Simulation summary

| Formula | Case | Theory | Remark | Smallest-magnitude principal value of the ²⁷Al hyperfine tensor [MHz] | Intermediate-magnitude principal component of A(²⁷Al) [MHz] | ²⁷Al principal hyperfine constant Aii (largest in magnitude) [MHz] |
|---|---|---|---|---|---|---|
| wurtzite aluminum nitride | germanium–magnesium defect pair (GeAl–MgAl), charge -1, spin 1/2, about C1 symmetry, nucleus: Al with 4 N at 1.84 to 1.90 Å, 3.22 Å from the atom with the most spin | HSE06 | this charge is never the stable one; the isotropic part lacks core polarization | 20.0 | 20.1 | 26.4 |
| sapphire (aluminum oxide) | germanium–zirconium defect pair (GeAl–ZrAl), charge -1, spin 1/2, about C3 symmetry, nucleus: Al with 6 O at 1.85 to 1.98 Å, 4.75 Å from the atom with the most spin, mean of 3 alike | HSE06 | the isotropic part lacks core polarization | 4.37 | 4.41 | 5.37 |